First-principles data

r²SCAN run on orthorhombic Sc7SiS5 (Cmcm, no. 63) finished: work of adhesion Wad on Mg(0001) (r2SCAN) = 0.98 J/m^2, wetting ratio with the magnesium (0001) surface calculated using the r²SCAN meta-GGA = 0.805
r²SCAN run on Nb3Ti on amorphous ZrO2 (remark: a learned potential made the glass) finished: Φm,vac (separated metal slab) = 3.80 eV, rigid work of separation = 3.60 J/m^2
r²SCAN+rVV10 run on cubic TaN(100) deposited on hexagonal Mg(10-11), fit 3 finished: work of interfacial separation = 1.66 J/m^2, minimum atom–atom distance between film and substrate = 2.20 Å, V_CPD = -0.814 eV
r²SCAN+rVV10 run on hexagonal Hf2S(10-12) deposited on tetragonal MgSiAs2(110) finished: minimum atom–atom distance between film and substrate = 2.60 Å, potential step due to the interface dipole = -0.359 eV
HSE06 + spin-orbit coupling run on InAs0.375Sb0.625/In0.625Al0.3125Ga0.0625Sb heterojunction grown on InAs0.375Sb0.625(001) (remark: a layer has next to no gap) finished: Ec(In0.625Al0.3125Ga0.0625Sb) - Ec(InAs0.375Sb0.625) = 0.705 eV, Ev(InAs0.375Sb0.625) - Ev(In0.625Al0.3125Ga0.0625Sb) = -0.0298 eV, computed band gap of InAs0.375Sb0.625 = -0.0267 eV, computed band gap of In0.625Al0.3125Ga0.0625Sb = 0.648 eV
r²SCAN+rVV10 run on orthorhombic AlGaN2(010) [wurtzite (10-10)] deposited on cubic LiCl(100) finished: work of interfacial separation = 0.691 J/m^2, minimum atom–atom distance between film and substrate = 1.98 Å, potential step due to the interface dipole = 0.544 eV
r²SCAN+rVV10 run on bcc Mo(110) deposited on cubic ScS(100) finished: work of interfacial separation = 2.36 J/m^2, minimum atom–atom distance between film and substrate = 2.59 Å, V_CPD = 2.06 eV
r²SCAN+rVV10 run on cubic TiN(100) deposited on pyrite-type RuSe2(100) finished: minimum atom–atom distance between film and substrate = 2.37 Å, potential step due to the interface dipole = -2.22 eV
r²SCAN+rVV10 with HSE06 band edges run on cubic TiN(100)/monoclinic Ba3P14(011) (remark: this method failed a lab check: a barrier's change between two metals on one substrate) finished: n-type barrier height = 0.320 eV, p-type barrier height = 2.12 eV
r²SCAN+rVV10 run on hexagonal Hf(0001) deposited on hcp Er(0001) finished: work of interfacial separation = 3.07 J/m^2, minimum atom–atom distance between film and substrate = 3.04 Å, V_CPD = 1.28 eV
r²SCAN+rVV10 with HSE06 band edges run on zinc-blende ZnTe(110)/rhombohedral Al2O3(0001) heterostructure finished: Ev(ZnTe) - Ev(Al2O3) = 2.62 eV, Ec(ZnTe) - Ec(Al2O3) = -3.54 eV
r²SCAN run on Ta3AlC2 (P63/mmc) finished: formation enthalpy = -0.65 eV atom⁻¹
TASK run on CsCu2Sc3Se6 (C2/m) finished: computed TASK band gap indirectness (E_dir − Eg) = 0.21 eV
HSE06 + spin-orbit coupling run on Al0.3125Ga0.6875As/In0.25Ga0.75As0.75P0.25 heterojunction grown on GaAs(001) finished: Ec(In0.25Ga0.75As0.75P0.25) - Ec(Al0.3125Ga0.6875As) = -0.337 eV, Ev(Al0.3125Ga0.6875As) - Ev(In0.25Ga0.75As0.75P0.25) = -0.152 eV, computed band gap of Al0.3125Ga0.6875As = 1.72 eV, computed band gap of In0.25Ga0.75As0.75P0.25 = 1.23 eV
r²SCAN+rVV10 with HSE06 band edges run on P-3m1 Sc2C(0001) on P3121 Te(10-10) (remark: this method failed a lab check: a barrier's change between two metals on one substrate) finished: n-type barrier height = 0.467 eV, p-type barrier height = -0.0557 eV
r²SCAN+rVV10 with HSE06 band edges run on cubic GaAs(110)/rhombohedral B(11-20) heterostructure finished: Ev(GaAs) - Ev(B) = -0.862 eV, Ec(GaAs) - Ec(B) = -1.61 eV
r²SCAN run on BP(110) covered by Ni2Si finished: specific interfacial energy = 2.01 J/m^2
r²SCAN+rVV10 run on tetragonal Hf5Te4(110) deposited on tetragonal CaHI(001) finished: minimum atom–atom distance between film and substrate = 3.52 Å, potential step due to the interface dipole = 0.314 eV
r²SCAN+rVV10 with HSE06 band edges run on 1L-PbI2 contacted by TiN(100) (remark: this method failed a lab check: a barrier's change between two contacts, against spectra) finished: p-type barrier height = 3.19 eV
r²SCAN+rVV10 run on orthorhombic FeB(210) deposited on cubic NaCl(100) (remark: this method failed a lab check: work of separation) finished: work of interfacial separation = 0.500 J/m^2
HSE06 + spin-orbit coupling run on GaAs0.375P0.625/Al0.625Ga0.375As heterojunction grown on GaAs(001) finished: Ec(Al0.625Ga0.375As) - Ec(GaAs0.375P0.625) = 0.0810 eV, Ev(GaAs0.375P0.625) - Ev(Al0.625Ga0.375As) = 0.192 eV, computed band gap of GaAs0.375P0.625 = 1.68 eV, computed band gap of Al0.625Ga0.375As = 1.95 eV
HSE06 + spin-orbit coupling run on ZnSe/Ge heterojunction grown on MgS(110) (remark: this method failed a lab check: barrier for electrons) finished: Ec(Ge) - Ec(ZnSe) = -0.0528 eV [measured: the interface of Ge with ZnSe: conduction band offset 0.51 eV (in size, average value, amorphous and crystalline Ge, photoemission)]
r²SCAN+rVV10 run on Fm-3m Au(111) on Fm-3m Xe(111) (remark: this method failed a lab check: work of separation) finished: work of interfacial separation = 0.259 J/m^2
r²SCAN+rVV10 run on FeB-type ZrGe(110) deposited on tetragonal FePt(001) finished: work of interfacial separation = 3.46 J/m^2, minimum atom–atom distance between film and substrate = 2.45 Å, V_CPD = -0.811 eV
r²SCAN+rVV10 run on orthorhombic Al4CO4(010) deposited on hexagonal WS2(0001) finished: work of interfacial separation = 0.230 J/m^2, minimum atom–atom distance between film and substrate = 2.99 Å, potential step due to the interface dipole = -0.0720 eV
r²SCAN with HSE06 band edges run on ZnTe(001) covered by In (remark: this method failed a lab check: a barrier's change between two contacts on one III–V crystal; this method failed a lab check: a barrier's change between two nitrides or other such compounds on Si or Ge) finished: n-type barrier height = 1.04 eV, p-type barrier height = 0.921 eV [measured: In on ZnTe: Schottky barrier for holes 1 eV (film, 1e+18 carriers per cm³, p-type, N-doped, diode ideality factor near 2, capacitance-voltage)]
r²SCAN+rVV10 run on cubic AlP(100) deposited on tetragonal ZrO2(001) finished: work of interfacial separation = 1.45 J/m^2, minimum atom–atom distance between film and substrate = 1.69 Å, potential step due to the interface dipole = 1.59 eV
r²SCAN run on tetragonal NaPd4Zn8(101) surface (I4/mmm, no. 139) finished: E_surf = 1.13 J/m^2
r²SCAN+rVV10 run on Fm-3m VN(100) on Fd-3m Si(100) finished: minimum atom–atom distance between film and substrate = 1.79 Å, potential step due to the interface dipole = -1.09 eV
r²SCAN+rVV10 with HSE06 band edges run on monoclinic LaNbO4(110)/orthorhombic RuAs2(001) heterostructure finished: Ev(LaNbO4) - Ev(RuAs2) = -2.52 eV, Ec(LaNbO4) - Ec(RuAs2) = 1.74 eV
r²SCAN+rVV10 with HSE06 band edges run on Pm-3m BaZrO3(110) on I4/mmm Th2N2Te(103) finished: Ev(BaZrO3) - Ev(Th2N2Te) = -2.91 eV, Ec(BaZrO3) - Ec(Th2N2Te) = -0.281 eV
r²SCAN with HSE06 band edges run on GaAs(110) covered by Lu (remark: this method failed a lab check: a barrier's change between two contacts on one III–V crystal; this method failed a lab check: a barrier's change between two nitrides or other such compounds on Si or Ge) finished: n-type barrier height = 0.514 eV, p-type barrier height = 0.712 eV